Calculated properties

| formula | symmetry | system | experiment | functional | K<sub>0</sub> [GPa] |
|---|---|---|---|---|---|
| lithium rhodium selenide (LiRhSe<sub>2</sub>) | P-3m1, No. 164 | external pressure of 4 GPa | - | PET-OMat-S (machine-learned potential) | 82 |
| H-phase Ti<sub>2</sub>AlC | - | - | bulk modulus = 144 GPa (MAX phase) | HSE06 hybrid DFT | 153 |
| NbRuCu intermetallic | I4mm, No. 107 | - | - | r2SCAN meta-GGA | 216 |
| yttrium copper boride (YCu<sub>3</sub>B<sub>2</sub>) | P6/mmm, No. 191 | - | - | r2SCAN meta-GGA | 159 |